Simulation summary

| Formula | Symmetry | Case | measured | Functional | Remark | Result |
|---|---|---|---|---|---|---|
| face-centered cubic Li | - | - | Li (bcc, Im-3m): shear modulus 4.24 GPa (298 K), Young's modulus 11.5 GPa | PBEsol | - | density of states within about 0.4 eV of the Fermi level 0.494 states/eV per atom; shear modulus (Hill average) 5.43 GPa; Young's modulus (Hill average) 14.44 GPa; elastic constant C11 16.12 GPa; elastic constant C12 12.97 GPa; elastic constant C44 11.62 GPa |
| CdMg₂N₂ | P-3m1, No. 164 | - | - | PBEsol | - | mean electron effective mass 0.10 electron masses |
| wurtzite BeO | - | P = 12 GPa | BeO (P63mc) at ambient pressure: bulk modulus 220.1 GPa (298 K, isothermal) | PBEsol | - | bulk modulus 261 GPa |
| δ′-NbN | P63/mmc | at 4 GPa | - | PW91 | - | density of states within about 0.2 eV of the Fermi level 0.196 states/eV per atom; mean Fermi velocity 4.782 10⁵ m/s |
| YScN₂ | P3m1, No. 156 | - | - | MACE-MPA-0 (machine-learned potential) | doubtful | lowest optical phonon at the zone centre (negative if imaginary) 45.77 cm⁻¹ |
| MgTiSe3 | R-3 | - | - | PBEsol | doubtful: the gap is so narrow that the bands may be inverted | hole mass (harmonic mean over directions) 0.274 m_e |
| TiTaNb2C4 | I-4m2 | - | - | PBEsol | - | density of states within about 0.2 eV of the Fermi level 0.329 states/eV per atom; shear modulus (Hill average) 227.9 GPa; Young's modulus (Hill average) 551.0 GPa; elastic constant C11 716.2 GPa; elastic constant C12 111.3 GPa; elastic constant C13 117.0 GPa |
| La₄P₃Te | Pm-3m, No. 221 | - | - | LDA | - | formation energy -1.5 eV per atom |